{"compound": "3C-carborundum", "system": "chlorine replacing carbon, charge state +3", "method": "r2SCAN + T-matrix", "remark": "not checked against measurements; the defect's scattering is probably a little low; a weak resonance can come from the cell's size", "resonance frequency for phonon scattering [THz]": 6.6}